DFT results

transition-state theory on rev-vdW-DF2//r2SCAN+rVV10 predicts that the reaction BuSH → SBu* + H* (by S-H scission; BuSH = butanethiol) on bare Cu(111) surface (0.88 nm² supercell, gas pressure 10 Pa) (remark: this method missed its lab check on sticking probabilities; assumes that the H is carried off) has a log10 of the net rate per site in s⁻¹, ignoring competing reactions (150 °C) of 4.4, a log10 of the net rate per site in s⁻¹, ignoring competing reactions (250 °C) of 4.2, a log10 of the net rate per site in s⁻¹, ignoring competing reactions (350 °C) of 3.8 and a log10 of the net rate per site in s⁻¹, ignoring competing reactions (450 °C) of 3.4.
transition-state theory on optB88-vdW//r2SCAN+rVV10 predicts that the reaction O-H* + HfCl4 → O-HfCl3* + HCl at a full inhibitor layer of ethanol (bound by EtOH + OH* → C2H5O* + H2O; 5.4 per nm²) on amorphous Al₂O₃ surface with an OH density of 7.2 nm⁻² (1.11 nm² supercell, gas pressure 10 Pa) (remark: not checked against measurements; one patch of a glass that a learned potential made; the slab has a lower form; with estimated vibrations) has a log10 of the net rate per site in s⁻¹, ignoring competing reactions (150 °C) of -1.0, a log10 of the net rate per site in s⁻¹, ignoring competing reactions (250 °C) of -0.8 and a log10 of the net rate per site in s⁻¹, ignoring competing reactions (350 °C) of -0.7.
transition-state theory on ωB97M-V//r2SCAN+rVV10 gives the reaction O-H* + Ru(tmm)(CO)3 → O-Ru(CO)3(tmm·H)* (Ru(tmm)(CO)3 = tricarbonyl(trimethylenemethane)ruthenium) at a full inhibitor layer of (dimethylamino)trimethylsilane (bound by SiMe3(NMe2) + H* → SiC3H9* + C2H7N; 2.5 per nm²), less one molecule per cell, on amorphous HfO₂ surface with an OH density of 6.7 nm⁻² (1.19 nm² supercell, gas pressure 10 Pa) (remark: not checked against measurements; one patch of a glass that a learned potential made; the product can fall back, so it assumes a further step that takes 1 s; with estimated vibrations) a log10 of the net rate per site in s⁻¹, ignoring competing reactions (150 °C) of -14.9, a log10 of the net rate per site in s⁻¹, ignoring competing reactions (250 °C) of -12.6 and a log10 of the net rate per site in s⁻¹, ignoring competing reactions (350 °C) of -12.4.
transition-state theory on r2SCAN+rVV10 gives the reaction Hf(NO3)4 → HfN4O12* (with its ring open) at a full inhibitor layer of acetylacetone (enol) (bound by Hacac → C5H7O2* + ½ H2; 2.7 per nm²) on bare W(110) surface (1.48 nm² supercell, gas pressure 10 Pa) (remark: not checked against measurements; an upper limit; other bonds change too; with estimated vibrations) a log10 of the net rate per site in s⁻¹, ignoring competing reactions (150 °C) of 4.1, a log10 of the net rate per site in s⁻¹, ignoring competing reactions (250 °C) of 4.0 and a log10 of the net rate per site in s⁻¹, ignoring competing reactions (350 °C) of 4.0.
transition-state theory on r2SCAN+rVV10 gives the reaction Hf(MeCp)2Me(OMe) → C14H19HfO* + H* (by C-H scission; Hf(MeCp)2Me(OMe) = methoxo(methyl)bis(methylcyclopentadienyl)hafnium) at a full inhibitor layer of (dimethylamino)trimethylsilane (bound by SiMe3(NMe2) → SiC5H14N* + ½ H2; 1.9 per nm²), less one molecule per cell, on bare Ru(0001) surface (1.57 nm² supercell, gas pressure 10 Pa) (remark: not checked against measurements; an unconfirmed saddle; other bonds change too; the inhibitors move aside, over an unknown barrier; with estimated vibrations) a log10 of the net rate per site in s⁻¹, ignoring competing reactions (150 °C) of 4.1, a log10 of the net rate per site in s⁻¹, ignoring competing reactions (250 °C) of 4.1 and a log10 of the net rate per site in s⁻¹, ignoring competing reactions (350 °C) of 4.0.
transition-state theory on r2SCAN+rVV10 gives the reaction [C2H3O2]* + MoO2Cl2 → Cl* + [C2H3O2]MoO2Cl at a full inhibitor layer of acetic acid (bound by AcOH + OH* → C2H3O2* + H2O; 3.4 per nm²) on amorphous SiO₂ surface with an OH density of 4.1 nm⁻² (1.45 nm² supercell, gas pressure 10 Pa) (remark: not checked against measurements; a higher saddle may lie on the way; an unconfirmed saddle; one patch of a glass that a learned potential made; the by-product is still bonded; the slab has a lower form; with estimated vibrations) a log10 of the net rate per site in s⁻¹, ignoring competing reactions (250 °C) of -7.9, a log10 of the net rate per site in s⁻¹, ignoring competing reactions (400 °C) of -6.4 and a log10 of the net rate per site in s⁻¹, ignoring competing reactions (550 °C) of -5.3.
transition-state theory on r2SCAN+rVV10 gives the reaction [C5H7O2]* + Ru(chd)(CO)3 → [C5H7O2]Ru(chd)(CO)2* + CO (Ru(chd)(CO)3 = tricarbonyl(1,3-cyclohexadiene)ruthenium) at a full inhibitor layer of acetylacetone (enol) (bound by Hacac + NH2* → C5H7O2* + NH3; 3.4 per nm²) on amorphous Si₃N₄ film surface with NH₂ and NH site densities of 4.3 and 4.3 nm⁻², respectively (1.16 nm² supercell, gas pressure 10 Pa) (remark: not checked against measurements; its edge-sharing tetrahedra may be unusually reactive; no saddle was found; one patch of a glass that a learned potential made; the products lie above the transition state; the slab has a lower form; with estimated vibrations) a log10 of the net rate per site in s⁻¹, ignoring competing reactions (150 °C) of -9.1, a log10 of the net rate per site in s⁻¹, ignoring competing reactions (250 °C) of -7.4 and a log10 of the net rate per site in s⁻¹, ignoring competing reactions (350 °C) of -6.2.
transition-state theory on optB88-vdW//r2SCAN+rVV10 gives the reaction N-H* + Ru(PhEt)(Et-chd) → N-Ru(Et-chd)(PhEt·H)* (Ru(PhEt)(Et-chd) = (1-ethyl-1,4-cyclohexadiene)(ethylbenzene)ruthenium) on AlN(0001) with three NH₂ and one NH₃ per four surface Al atoms (1.00 nm² supercell, gas pressure 10 Pa) (remark: r2SCAN+rVV10 missed its lab check on sticking probabilities; a lower path may exist; crowded by its periodic images; includes a surface proton's move; the polar slab has an unscreened field; the product can fall back, so it assumes a further step that takes 1 s; with estimated vibrations) a log10 of the net rate per site in s⁻¹, ignoring competing reactions (150 °C) of -26.8, a log10 of the net rate per site in s⁻¹, ignoring competing reactions (250 °C) of -24.1, a log10 of the net rate per site in s⁻¹, ignoring competing reactions (350 °C) of -22.9 and a log10 of the net rate per site in s⁻¹, ignoring competing reactions (450 °C) of -22.0.
transition-state theory on r2SCAN+rVV10 predicts that the reaction [C6H6N]* + Mo(NMe2)4 → NMe2* + [C6H6N]Mo(NMe2)3 (Mo(NMe2)4 = tetrakis(dimethylamido)molybdenum) at a full inhibitor layer of aniline (bound by aniline → C6H6N* + ½ H2; 4.5 per nm²) on clean (100)-oriented TiN surface (1.78 nm² supercell, gas pressure 10 Pa) (remark: not checked against measurements; from a constrained structure, not a true saddle; its electronic state is in doubt; the final products' energy is unknown; with estimated vibrations) has a log10 of the net rate per site in s⁻¹, ignoring competing reactions (150 °C) of -48.5, a log10 of the net rate per site in s⁻¹, ignoring competing reactions (250 °C) of -40.5 and a log10 of the net rate per site in s⁻¹, ignoring competing reactions (350 °C) of -35.1.